Computed values

rhombohedral Bi₂TeS₂ (R3m) by HSE06 -> calculated least direct gap 1.21 eV
cubic Hf3N4 (I-43d) by HSE06 -> calculated least direct gap 1.95 eV [expt.: band gap 1.8 eV (cubic (c-Hf3N4))]
monoclinic monocalcium dialuminate (C2/c) by HSE06 -> calculated least direct gap 5.82 eV, density 2.89 g/cm³, energy above competing phases -13 meV/atom [expt.: density 2.9 g/cm³ (specific gravity)]
RbGaTe2 (I4/mcm) by HSE06 -> calculated least direct gap 1.87 eV
monoclinic Na₂Y₂B₂TeO₁₀ (P2₁/c) by r2SCAN -> calculated least direct gap 3.94 eV
orthorhombic Gd₃VO₆ (Cmc2₁) by HSE06 -> calculated least direct gap 3.04 eV
triclinic SrSi₇P₁₀ (P1) by r2SCAN -> calculated least direct gap 1.13 eV
ZnGa3ON3 (Pmn21) by HSE06 -> calculated least direct gap 2.78 eV